Computed values

Formula & System & Theory & Remark & Result \\
\hline
substrate-free ZrO2 film 6 cation layers thick, cut parallel to the (001) plane of the monoclinic P21/c crystal & 3 H2O(ads) per side per cell, cell area 27 Å² & HSE06 on r²SCAN+rVV10 geometries & not checked against measurements; some molecules are loosely bound and turn easily; sensitive to the arrangement of H; the k-mesh can miss a band edge & electron affinity (EA) from the bulk conduction band minimum, higher-vacuum-level face 2.61 eV; bulk-based EA of the surface with the lower E_vac 1.61 eV \\
slab model of the orthorhombic Pca21 Hf0.5Zr0.5O2 (111) surface (free-standing, 3 cation layers) & 1 × (F⁻ adsorbate on the positive side, substitutional F at an O site on the negative side) per 45 Å² cell, Hf and Zr occupying alternate planes, polar along c & HSE06 on r²SCAN+rVV10 geometries & not checked against measurements; the k-mesh can miss a band edge & electron affinity from the bulk CBM at the positive polar surface 2.74 eV; electron affinity from the bulk CBM at the negative polar surface 2.31 eV \\